First-principles data

With PBEsol, we obtain for a neutral missing platinum atom (site 3 of 4) in tetragonal Ta2Pt9Ag (P4/mmm, no. 123) (24-atom cell) a density of states N(E) averaged over approximately EF ± 0.4 eV of 0.450 states/eV per atom.
Calculations on orthorhombic Hf4Ir4Co2Ni2AlGa3 (Fmm2, no. 42) with PBEsol yield a density of states N(E) averaged over approximately EF ± 0.4 eV of 0.534 states/eV per atom, a DOS spin polarization near EF of 8.67 %, a max. atomic spin moment ms of 1.019 Bohr magnetons and a mixing enthalpy with respect to P-4m2 Hf2Ir2CoNiAl2 and P-4m2 Hf2Ir2CoNiGa2 of -1.617 meV/atom.
With PBEsol, we obtain for the (010) monoclinic La2ScTiO6 surface (P2_1/c, no. 14) (5.7 Å film) (remark: doubtful: the result may have an error that comes from the set-up or the analysis) a max. atomic spin moment ms of 0.369 Bohr magnetons.
Calculations on rhombohedral CaNi4O8 (R-3m, no. 166) with N12-SX (remark: doubtful) yield a calculated largest spacing between adjacent energy levels near the Fermi level of 1.289 eV.
With r2SCANh, we obtain for hydrogen substituting for oxygen in rhombohedral AuOCl (R-3, no. 148) (1 in 12) a calculated largest spacing between adjacent energy levels near the Fermi level of 1.111 eV, a calculated E_LUMO − E_HOMO of 1.111 eV, a cell spin magnetic moment of 1 Bohr magnetons and a max. atomic spin moment ms of 0.297 Bohr magnetons.
Calculations on a neutral missing aluminum atom in tetragonal CoAl2 (P4/mmm, no. 123) (24-atom cell, Al-rich) with PBEsol yield a defect formation enthalpy ΔHf of 2.24 eV.
Calculations on the (110) cubic MgPd2Sb surface (Fm-3m, no. 225) (6.8 Å film) with r2SCAN+SOC yield a surface formation energy of 0.82 J/m^2.
Calculations on a neutral missing aluminum atom in cubic IrCuAl2 (Fm-3m, no. 225) (32-atom cell) with PBEsol yield a density of states N(E) averaged over approximately EF ± 0.4 eV of 0.359 states/eV per atom.
With PBEsol, we obtain for the (110) L21 GdAu2In surface (7.3 Å film) a surface formation energy of 1.04 J/m^2.
Calculations on thallium substituting for indium in orthorhombic In2MnTeO8 (Cmmm, no. 65) (25% Tl) with HSE06 yield a unit-cell edge length a of 6.590 angstrom, a b of 6.985 angstrom, a lattice constant c of 6.180 angstrom, a doped-site bond distance d_avg, averaged over the 6 nearest neighbours of 2.196 angstrom and a per-atom volume change ΔV/V0 of 1.739 %.
With HSE06, we obtain for sulfur substituting for oxygen (site 2 of 5) in B-type Lu2O3 (1 in 18) an energy of substitution of 3.99 eV.
Calculations on a neutral Se-on-S antisite (site 7 of 7) in TaSn3S7Se (P3m1) (36-atom cell) with HSE06+D3(BJ) yield a density of states N(E) averaged over approximately EF ± 0.4 eV of 0.151 states/eV per atom.
Calculations on potassium substituting for niobium in cubic pyrochlore Ca2Nb2O7 (1 in 8) with HSE06 (remark: doubtful: it includes the strain energy of another functional's geometry) yield an energy of substitution of 13.69 eV.
Calculations on a neutral missing zinc atom in rhombohedral Sc4IrPt2Zn (R-3m, no. 166) (32-atom cell, from the pure elements) with vdW-DF3-opt2 (remark: doubtful: it includes the strain energy of another functional's geometry) yield a defect formation enthalpy ΔHf of 0.71 eV.
With r2SCAN, we obtain for trigonal ScPd2In2 (P-3m1, no. 164) a ΔHf of -0.75 eV/atom.
Calculations on the (001) orthorhombic Pb2SnS3 surface (Immm, no. 71) (18.6 Å film) with PET-MAD-S 1.6 (machine-learned potential) yield a surface formation energy of 0.39 J/m^2.